Calculated properties

Calculations on nickel (Ni) (Fm3̄m) with DFT-PBEsol (remark: doubtful) yield an elastic constant C11 of 309.5 GPa. Measurements on Ni (Fm-3m) find a C11 of 250 GPa (single crystal, 298 K, demagnetised).